Computed values

Crystal & System & Method & Remark & Result \\
\hline
AlCl3 adsorbed on bare Au(111) & coverage 0.86 per nm², intact & rev-vdW-DF2 & the same calculation in r2SCAN+rVV10 missed its lab check; the real surface's reconstruction is left out & adsorption energy (against half a free Al2Cl6 molecule) -0.40 eV \\
dissociative (e,2e) ionization of gas-phase Cu(OH) to Cu⁺ and neutral OH & - & CCSD(T)//ωB97X-D3(BJ) & not checked against measurements & thermochemical threshold energy at 0 K 10.99 eV \\
amorphous In-Ga-Zn-O (In:Ga:Zn = 3:1:1) & O atom (bonded to 3 In; 2.93 Å from the defect) at an O vacancy holding one H (charge +1; as H on metal; the missing O was bonded to 1 In and 3 Zn; nearest metals Zn at 2.0 Å, Zn at 2.1 Å, Zn at 2.4 Å, In at 2.5 Å and In at 3.0 Å) & r2SCAN & not checked against measurements; a learned potential made the glass; without the cell's charged background, about 0.2 eV higher per unit of positive charge; with the core hole its sign may differ & initial-state O 1s binding-energy shift (relative to its element's mean in the defect-free film) -0.18 eV; initial-state O 1s binding-energy shift (relative to the same atom without the defect) -0.06 eV \\
Si-O bond breaking by H$_{2}$PO$_{4}$⁻(aq) in SiO$_{2}$ modeled as a SiF$_{3}$-OSiH$_{3}$ cluster & 1 M etchant, 3 more waters treated explicitly, associative channel & B3LYP-D4/C-PCM & this method missed its lab check & Gibbs energy rise at 25 °C (between the two points that set ωB97M-V's barrier) 34.6 kJ/mol \\
aqueous cleavage of the Si-P bond of SiH2(OH)-PH2 (a cluster model of phosphorus-doped silicon) by water & 3 additional explicit water molecules, pure water, associative mechanism & ωB97M-V/C-PCM//B3LYP-D4 & this method missed its lab check & Gibbs energy barrier at 25 °C (largest rise from the reactants or any minimum reached first) 107.5 kJ/mol; log10 of the Eyring rate per bond in s⁻¹ (25 °C, in pure water) -6.0 \\
NH$_{2}$NH(ads) → NHNH(ads) + H(ads) on the Ni(111) surface & - & harmonic transition-state theory on optB88-vdW//rev-vdW-DF2 & the same calculation in rev-vdW-DF2 missed its lab check on barriers & log10 of the forward rate constant in s⁻¹ (200 °C) 2.1; log10 of the forward rate constant in s⁻¹ (300 °C) 4.1; log10 of the forward rate constant in s⁻¹ (400 °C) 5.6; log10 of the backward rate constant in s⁻¹ (300 °C, per site at unit coverages) 4.3 \\
single Ru adatom on Ti-substituted Co(0001) (Ti in 1/4 of the top layer) & - & r2SCAN+rVV10 & not checked against measurements; the added element's arrangement is assumed & hopping diffusion barrier in the easiest direction 0.593 eV; barrier for exchange with a surface atom 1.080 eV \\
clean Si(001)-(2×1) with one top-layer Ga neighbour that is not bonded to the reaction site, at the nearest like site & reaction SiH2Cl2(g) → SiHCl2* + H* (dissociative adsorption) at the two atoms of one dimer (bare Si and bare Si), lateral cell area of 2.36 nm² & transition-state theory on r2SCAN+rVV10 & this method missed its lab check on barriers & log10 of the rate of crossing the barrier in s⁻¹ (from the gas at 1 Torr, per free site, 400 °C) 2.4; log10 of the rate of crossing the barrier in s⁻¹ (from the gas at 1 Torr, per free site, 600 °C) 2.2; log10 of the rate of crossing the barrier in s⁻¹ (from the gas at 1 Torr, per free site, 800 °C) 2.1; log10 of the rate of crossing the barrier in s⁻¹ (from the gas at 1 Torr, per free site, 1000 °C) 2.1; log10 of the rate constant of crossing the barrier in s⁻¹ (from the adsorbed state, 400 °C) 9.2; log10 of the rate constant of crossing the barrier in s⁻¹ (from the adsorbed state, 600 °C) 9.8 \\